First-principles data

TPSS gives Ca4GeTe5 [I4] a hole effective mass mh* harmonically averaged over directions of 0.735 m0.
DFT-LDA gives AlGeO3 [P-31m] a hole effective mass mh* harmonically averaged over directions of 0.660 m0.
r2SCAN meta-GGA predicts that Rb6TeSF2 [Fm-3m] has a hole effective mass mh* harmonically averaged over directions of 1.081 m0, a VRH shear modulus G of 13.16 GPa, an E_VRH of 32.94 GPa, a Poisson's ratio (Voigt–Reuss–Hill average) of 0.252, a longitudinal acoustic velocity (polycrystalline average) of 3.273 km s⁻¹ and a polycrystalline shear wave velocity of 1.885 km s⁻¹.
LAK predicts that ordered Al1.5Ga2.5C3 [Pm] has a hole effective mass mh* harmonically averaged over directions of 0.475 m0 and a median optical excitation energy of 5.996 eV.